one niobium atom incorporated in delta-phase Ni₂Si at the nickel lattice site 0.7 Å below the (100) surface terminated by nickel (indexed with b < a < c) was studied in BEEF-vdW on rescaled rev-vdW-DF2 geometries (remark: the same calculation in rev-vdW-DF2 missed its lab check on pure metals; a host atom moved far off its site; reference state: a whole plane shifted sideways, so it may depend on the slab's size), where its segregation energy relative to the equivalent site 3.8 Å below the surface (negative if this site is favored) equals 0.21 eV.
Within DFT-r2SCAN, Al on Ti's site at the top of the slip by 1/3[-12-10] on (10-10) in Ti in P63/mmc (remark: not checked against measurements; this method probably overstates the magnetism) is found to have a segregation energy at the site closest to the fault plane (negative = bound) of 0.189 eV and a segregation energy at the lowest-energy site near the fault (negative = bound) of -0.062 eV.
V on Ge's site at the intrinsic stacking fault on (111) in Ge in Fd-3m (charge +1) was studied in HSE06 on r2SCAN geometries (VASP) (remark: not checked against measurements; the charge may not stay on the guest), where its segregation energy at the site closest to the fault plane (negative = bound) equals -0.048 eV and its E_seg at the near-fault site favoured by r2SCAN but not by this method, negative for binding equals -0.039 eV.
Within BEEF-vdW on rescaled rev-vdW-DF2 geometries, Sc substituting for one Si atom at a depth of 0.4 Å in Sc-terminated ScSi(010) (axes c < a < b) (remark: the same calculation in rev-vdW-DF2 missed its lab check on pure metals; run without spin, though it may be magnetic; reference state: run without spin, though it may be magnetic) is found to have a segregation energy relative to the equivalent site 5.4 Å below the surface (negative if this site is favored) of -0.56 eV.